Simulation summary

Task: estimate the DFT-PBEsol result for AsGa6N5 (space group P31m, no. 157).
Answer: C13 78.53 GPa, C33 319.9 GPa, C44 73.41 GPa, νH 0.264, empirically estimated Vickers hardness 13.07 GPa and longitudinal sound velocity vl (polycrystalline) 6.671 km/s

Q: What does DFT-PBEsol give for Al2LaRu2 (space group I4/mmm, no. 139)?
A: The (ρλ)_c is 9.481 10⁻¹⁶ Ω m².

Task: estimate the WC result for B2Rh (space group Pmmn, no. 59).
Answer: DOS near EF (about ±0.2 eV) 0.469 states/eV per atom

Task: estimate the PET-OMat-S (machine-learned potential) result for TiCuAl2 (space group P4mm).
Answer: mean atomic volume 15.0 Å³/atom

Task: estimate the r2SCANh result for In4As3Bi (space group P-43m).
Answer: computed E_gap 0.00 eV

Q: What does PBE0-1/3+SOC give for Zn3Te2Cl2 (space group I213)?
A: The bulk modulus B0 is 28 GPa.

Task: estimate the DFT-PBEsol result for AuCs2H (space group R-3m, no. 166).
Answer: ε(0) 8.6

Q: What does DFT-PBEsol give for PbSe2O6 (space group P21/c)?
A: The E_f is -0.83 eV atom⁻¹.

Q: What does DFT-PBEsol give for rock-salt PbSe (space group Fm-3m)?
A: The νH is 0.264, the longitudinal sound velocity vl (polycrystalline) is 3.352 km/s, the polycrystalline shear wave velocity is 1.899 km/s and the Debye temperature ΘD from the average sound velocity is 206.1 K.
In experiments on it, the Poisson's ratio is 0.29 (rock salt, ultrasonic sound velocity), the longitudinal speed of sound is 3220 m/s (NaCl type), the transverse speed of sound is 1750 m/s, or 1.75 km/s (300 K, ultrasonic pulse-echo) and the Debye temperature is 138 K (200 K, calorimetric).

Q: What does BLYP give for Ni5Sn (space group Cmmm, no. 65)?
A: The DOS near EF (about ±0.4 eV) is 1.373 states/eV per atom, the electron spin polarization in an energy window around EF is -14.42 % and the largest single-site spin moment (m_max) is 0.144 Bohr magnetons.

Task: estimate the DFT-PBEsol result for Ag2Cu3Zn (space group P4/mmm, no. 123).
Answer: E_f 0.03 eV atom⁻¹

Task: estimate the PET-OMAD-S (machine-learned potential) result for LaRh2Si2N (space group I4/mmm).
Answer: E_f -1.21 eV atom⁻¹

Task: estimate the DFT-r2SCAN result for ordered Ga0.5Al1.5NSb (space group Cmm2, no. 35).
Answer: a 6.263 Å, b lattice parameter 8.294 Å, lattice parameter c 5.801 Å, density 4.653 g/cc and mean nearest-neighbour distance 2.163 Å

Task: estimate the DFT-r2SCAN result for KTaO3 (space group Pm-3m) (-1.5% biaxial strain in the (110) plane).
Answer: E(ε) − E(0) 8.225 meV/atom and ⟨σ∥⟩ (tension positive) -6.757 GPa

Task: estimate the DFT-r2SCAN result for LaPtSn3 (space group I4mm, no. 107).
Answer: E_f -0.70 eV atom⁻¹

Q: What does DFT-r2SCAN give for Cu2HfP2 (space group P-3m1) (at 2 GPa)?
A: The DOS near EF (about ±0.2 eV) is 0.106 states/eV per atom.

Task: estimate the DFT-HSE06 result for Al2CaGaSi (space group I4mm, no. 107).
Answer: E_f -0.28 eV atom⁻¹

Task: estimate the DFT (LDA) result for rock salt CaTe (-3.6% biaxial strain parallel to (001), zero out-of-plane strain).
Answer: computed minimum direct energy gap 2.336 eV

Task: estimate the MS-B86bl result for Au9NiPt2 (space group C2/m, no. 12).
Answer: DOS near EF (about ±0.4 eV) 0.547 states/eV per atom

Q: What does HSE12s give for AsPt (space group P-3m1, no. 164)?
A: The computed E_gap is 0.00 eV.

Task: estimate the PET-OMat-S (machine-learned potential) result for BiO2 (space group C2/c, no. 15) (-2.4% strain applied along the [100] axis).
Answer: lowest ω_opt(Γ) (< 0 if imaginary) 50.75 1/cm

Q: What does MS2 give for AgBaSn (space group P-6m2, no. 187) (remark: doubtful: it includes the strain energy of another functional's geometry)?
A: The E_f is -0.51 eV atom⁻¹.

Task: estimate the HISS result for CaCuGe (space group P-6m2, no. 187) (in the unit cell of SrCuGe).
Answer: computed E_gap 0.00 eV

Task: estimate the DFT-r2SCAN result for Hf2RhAu3 (space group P4mm) (-0.5% uniaxial strain along [110]).
Answer: DOS near EF (about ±0.2 eV) 0.416 states/eV per atom, E(ε) − E(0) 0.382 meV/atom and uniaxial stress σ (positive in tension) -1.288 GPa